At the MACE-MPA-0 (machine-learned potential) level, monoclinic Cu2In5Sr (No. 12) shows a volume of 23.7 Å³/atom.
At the r2SCAN level, orthorhombic C3Nb2Zr (No. 71) shows a volume of 11.8 Å³/atom.
At the r²SCAN+D3(BJ) level, hexagonal N6Nb5V (No. 189) shows a volume of 10.2 Å³/atom.
According to LAK, rhombohedral GeHfO3 (No. 160) has a volume of 14.2 Å³/atom.
At the r2SCAN level, trigonal Al3Ga3P2Sb4 (No. 156) shows a volume of 26.1 Å³/atom.
According to PET-OMAD-S (machine-learned potential), rhombohedral zinc tin trioxide (ZnSnO3) (No. 155) has a volume of 11.4 Å³/atom.
According to HSE06, orthorhombic CdPbSe2 (No. 26) has a volume of 33.5 Å³/atom.
According to optB86b-vdW, tetragonal BLi2S4Sc (No. 82) has a volume of 18.9 Å³/atom.
At the PET-MAD-S 1.6 (machine-learned potential) level, tetragonal ordered Cd2Se0.5S0.5Po (No. 82) shows a volume of 32.1 Å³/atom.
According to HSE06, Ca6SiGeO2 (Imm2) has a volume of 20.9 Å³/atom.
According to SevenNet-l3i5 (machine-learned potential), orthorhombic ordered Hf2Te0.5S0.5 (No. 38) has a volume of 21.5 Å³/atom.
At the HSE06 level, orthorhombic La4O4STe (No. 65) shows a volume of 21.1 Å³/atom.
At the MACE-MPA-0 (machine-learned potential) level, triclinic Ge7Si4Sn (No. 1) shows a volume of 23.1 Å³/atom.
At the HSE06 level, rhombohedral N2Nb3 (No. 167) shows a volume of 12.2 Å³/atom.
At the LDA level, Cs2PdH6 (Fm-3m) shows a volume of 18.2 Å³/atom.
According to GAM, orthorhombic In3Pd3Pt3ScZr2 (No. 44) has a volume of 18.5 Å³/atom.
According to HISS, orthorhombic IrMo2Ni (No. 25) has a volume of 13.6 Å³/atom.
At the r2SCAN level, monoclinic Cs2Pd2RbS4Tl (No. 8) shows a volume of 28.3 Å³/atom.
At the MACE-MPA-0 (machine-learned potential) level, triclinic Cd4Hg2S4SeTe (No. 1) (+3% biaxial strain in the (001) plane) shows a volume of 29.7 Å³/atom.
According to optB86b-vdW, cubic AgCo4Ta (No. 216) has a volume of 12.3 Å³/atom.
At the r2SCAN level, hexagonal Al3GaGe2Sc3 (No. 189) shows a volume of 17.8 Å³/atom.
At the BEEF-vdW level, monoclinic CGa3GeN3 (No. 6) shows a volume of 12.0 Å³/atom.
According to PBEsol, orthorhombic Ta5Zr (No. 65) has a volume of 18.3 Å³/atom.
At the HSE06 level, rhombohedral magnesium selenide (MgSe) (No. 160) shows a volume of 26.4 Å³/atom.